Calculated properties

r2SCAN+rVV10 predicts that triclinic LiBr3·2H2O in No. 1 has a lowest zone-center optical phonon frequency of 31 1/cm and a maximum phonon frequency ω_max at Γ (with NAC) of 3763 1/cm.
GGA-PBEsol gives Zr2B2S in R-3m a ρ(300 K) of 18.7 μΩ-cm.
HSE06+D3 gives tetragonal mercuric sulfate (HgSO4) in No. 112 a formation energy of -1.03 eV/atom. When HgSO4 (Pmn21) is measured, the formation enthalpy is -166.6 kcal/mol (291 K).
r2SCAN, of the electrons alone, at long wavelengths predicts that monoclinic ordered LuW0.5Mo0.5N3 in No. 7 has a Δn of 0.186 and a refraction index of 3.464.
r²SCAN gives cubic ScNbOs2 intermetallic in No. 225 a density of 13.36 g cm⁻³, an atomisation energy per atom of 7.19 eV/atom and a N(EF) of 0.123 per eV per atom.
r2SCAN+rVV10 gives rhombohedral magnesium hafnium fluoride (MgHfF6) in No. 148 a volume of 13.5 Å³/atom.
HSE predicts that cubic thallium hexafluoroaluminate (Tl3AlF6) in No. 225 has a volume of 18.1 Å³/atom.
r²SCAN gives monoclinic lanthanum orthoantimonate (LaSbO4) in No. 15 a formation energy of -2.52 eV/atom.